Simulation summary

When Y2Pd4Ga3 (Cmce) is calculated with r²SCAN, the interband part of Im ε(ω) at a photon energy of 3 eV is 11 and the interband part of Im ε(ω) at a photon energy of 5 eV is 7.1.
We ran r²SCAN on intermetallic Ca2Au3Zn5 (P-4m2) and found that its interband part of Im ε(ω) at a photon energy of 3 eV is 5.2 and its interband part of Im ε(ω) at a photon energy of 5 eV is 5.4.
When intermetallic YMg3Ru (P21/m) is calculated with r²SCAN, the interband part of Im ε(ω) at a photon energy of 3 eV is 11 and the interband part of Im ε(ω) at a photon energy of 5 eV is 4.2.
We ran r²SCAN on LiRhIn2 (Fm-3m) and found that its interband part of Im ε(ω) at a photon energy of 0.5 eV is 25, its interband part of Im ε(ω) at a photon energy of 0.75 eV is 15, its interband part of Im ε(ω) at a photon energy of 1 eV is 6.0, its interband part of Im ε(ω) at a photon energy of 1.25 eV is 3.6, its interband part of Im ε(ω) at a photon energy of 1.5 eV is 3.0 and its interband part of Im ε(ω) at a photon energy of 2 eV is 8.6.
When intermetallic Sc3Hf2Zn3 (Immm) is calculated with r²SCAN, the interband part of Im ε(ω) at a photon energy of 3 eV is 15 and the interband part of Im ε(ω) at a photon energy of 5 eV is 6.5.
When Ba2PtZn3Ge4 (barium platinum zinc germanide) (P-4m2) is calculated with r²SCAN, the interband part of Im ε(ω) at a photon energy of 0.5 eV is 74, the interband part of Im ε(ω) at a photon energy of 0.75 eV is 54, the interband part of Im ε(ω) at a photon energy of 1 eV is 41, the interband part of Im ε(ω) at a photon energy of 1.25 eV is 16, the interband part of Im ε(ω) at a photon energy of 1.5 eV is 11 and the interband part of Im ε(ω) at a photon energy of 2 eV is 13.
When intermetallic Ti5Zn4Ga (P4/mmm) is calculated with r²SCAN, the interband part of Im ε(ω) at a photon energy of 0.5 eV is 41, the interband part of Im ε(ω) at a photon energy of 0.75 eV is 31, the interband part of Im ε(ω) at a photon energy of 1 eV is 26, the interband part of Im ε(ω) at a photon energy of 1.25 eV is 24, the interband part of Im ε(ω) at a photon energy of 1.5 eV is 22 and the interband part of Im ε(ω) at a photon energy of 2 eV is 17.
We ran r²SCAN on intermetallic PrPdHg (P-62m) and found that its interband part of Im ε(ω) at a photon energy of 0.5 eV is 91, its interband part of Im ε(ω) at a photon energy of 0.75 eV is 58, its interband part of Im ε(ω) at a photon energy of 1 eV is 33, its interband part of Im ε(ω) at a photon energy of 1.25 eV is 20, its interband part of Im ε(ω) at a photon energy of 1.5 eV is 16 and its interband part of Im ε(ω) at a photon energy of 2 eV is 15.
When O6Pd2Sb (P42/mnm) is calculated with r²SCAN, the interband part of Im ε(ω) at a photon energy of 0.5 eV is 9.5, the interband part of Im ε(ω) at a photon energy of 0.75 eV is 20, the interband part of Im ε(ω) at a photon energy of 1 eV is 20, the interband part of Im ε(ω) at a photon energy of 1.25 eV is 8.7, the interband part of Im ε(ω) at a photon energy of 1.5 eV is 4.9 and the interband part of Im ε(ω) at a photon energy of 2 eV is 2.8.
When intermetallic Ta3Nb4Mo (P4/mmm) is calculated with r²SCAN, the interband part of Im ε(ω) at a photon energy of 3 eV is 18 and the interband part of Im ε(ω) at a photon energy of 5 eV is 23.
We ran r²SCAN on BaMg9Ag3 (C2/m) and found that its interband part of Im ε(ω) at a photon energy of 3 eV is 6.1 and its interband part of Im ε(ω) at a photon energy of 5 eV is 1.8.
We ran r²SCAN on ScAl (Pbam) and found that its interband part of Im ε(ω) at a photon energy of 3 eV is 13 and its interband part of Im ε(ω) at a photon energy of 5 eV is 7.4.
When K3Ag2SnCl9 (potassium silver tin chloride) (P-3m1) is calculated with r2SCAN+rVV10, the interband part of Im ε(ω) at a photon energy of 0.5 eV is 0.76, the interband part of Im ε(ω) at a photon energy of 0.75 eV is 0.80, the interband part of Im ε(ω) at a photon energy of 1 eV is 0.87, the interband part of Im ε(ω) at a photon energy of 1.25 eV is 1.0, the interband part of Im ε(ω) at a photon energy of 1.5 eV is 1.4 and the interband part of Im ε(ω) at a photon energy of 2 eV is 1.3.
When La3Au4Zn7 (C2/m) is calculated with r²SCAN, the interband part of Im ε(ω) at a photon energy of 3 eV is 9.0 and the interband part of Im ε(ω) at a photon energy of 5 eV is 7.6.
We ran r²SCAN on intermetallic Zr3Bi (P21/m) and found that its interband part of Im ε(ω) at a photon energy of 0.5 eV is 65, its interband part of Im ε(ω) at a photon energy of 0.75 eV is 49, its interband part of Im ε(ω) at a photon energy of 1 eV is 34, its interband part of Im ε(ω) at a photon energy of 1.25 eV is 28, its interband part of Im ε(ω) at a photon energy of 1.5 eV is 23 and its interband part of Im ε(ω) at a photon energy of 2 eV is 19.
When Mg2CuGa3 (Pmm2) is calculated with r²SCAN, the interband part of Im ε(ω) at a photon energy of 0.5 eV is 28, the interband part of Im ε(ω) at a photon energy of 0.75 eV is 35, the interband part of Im ε(ω) at a photon energy of 1 eV is 25, the interband part of Im ε(ω) at a photon energy of 1.25 eV is 13, the interband part of Im ε(ω) at a photon energy of 1.5 eV is 8.6 and the interband part of Im ε(ω) at a photon energy of 2 eV is 39.
We ran r²SCAN on intermetallic ScZrGa2 (Amm2) and found that its interband part of Im ε(ω) at a photon energy of 3 eV is 12 and its interband part of Im ε(ω) at a photon energy of 5 eV is 11.
We ran r²SCAN on D022-scandium trialuminide (I4/mmm) and found that its interband part of Im ε(ω) at a photon energy of 0.5 eV is 31, its interband part of Im ε(ω) at a photon energy of 0.75 eV is 28, its interband part of Im ε(ω) at a photon energy of 1 eV is 29, its interband part of Im ε(ω) at a photon energy of 1.25 eV is 23, its interband part of Im ε(ω) at a photon energy of 1.5 eV is 15 and its interband part of Im ε(ω) at a photon energy of 2 eV is 15.
When Dy3Ru2Ge3 (dysprosium ruthenium germanide) (Cmcm) is calculated with r²SCAN, the interband part of Im ε(ω) at a photon energy of 0.5 eV is 18, the interband part of Im ε(ω) at a photon energy of 0.75 eV is 27, the interband part of Im ε(ω) at a photon energy of 1 eV is 32, the interband part of Im ε(ω) at a photon energy of 1.25 eV is 26, the interband part of Im ε(ω) at a photon energy of 1.5 eV is 22 and the interband part of Im ε(ω) at a photon energy of 2 eV is 14.
We ran r²SCAN on Sc2BiN (scandium bismuth nitride) (P4/nmm) and found that its interband part of Im ε(ω) at a photon energy of 0.5 eV is 29, its interband part of Im ε(ω) at a photon energy of 0.75 eV is 17, its interband part of Im ε(ω) at a photon energy of 1 eV is 20, its interband part of Im ε(ω) at a photon energy of 1.25 eV is 15, its interband part of Im ε(ω) at a photon energy of 1.5 eV is 13 and its interband part of Im ε(ω) at a photon energy of 2 eV is 12.
When intermetallic La2Pd5Au5 (Pmmm) is calculated with r²SCAN, the interband part of Im ε(ω) at a photon energy of 3 eV is 9.3 and the interband part of Im ε(ω) at a photon energy of 5 eV is 5.6.
When Y3MgC4 (Immm) is calculated with r²SCAN, the interband part of Im ε(ω) at a photon energy of 0.5 eV is 30, the interband part of Im ε(ω) at a photon energy of 0.75 eV is 25, the interband part of Im ε(ω) at a photon energy of 1 eV is 21, the interband part of Im ε(ω) at a photon energy of 1.25 eV is 16, the interband part of Im ε(ω) at a photon energy of 1.5 eV is 17 and the interband part of Im ε(ω) at a photon energy of 2 eV is 11.
When LaCoIn2Te (lanthanum cobalt indium telluride) (P4/mmm) is calculated with r2SCAN+rVV10, the interband part of Im ε(ω) at a photon energy of 0.5 eV is 8.4, the interband part of Im ε(ω) at a photon energy of 0.75 eV is 6.3, the interband part of Im ε(ω) at a photon energy of 1 eV is 6.3, the interband part of Im ε(ω) at a photon energy of 1.25 eV is 8.0, the interband part of Im ε(ω) at a photon energy of 1.5 eV is 13 and the interband part of Im ε(ω) at a photon energy of 2 eV is 13.
When La2Pd6B (lanthanum palladium boride) (R-3m) is calculated with r²SCAN, the interband part of Im ε(ω) at a photon energy of 3 eV is 14 and the interband part of Im ε(ω) at a photon energy of 5 eV is 10.